First-principles data

one silver atom adsorbed on a graphene sheet
functional: r2SCAN+rVV10
remark: this method missed its lab check on metal adatoms
adsorption energy from the free atom (negative if bound): -0.274 eV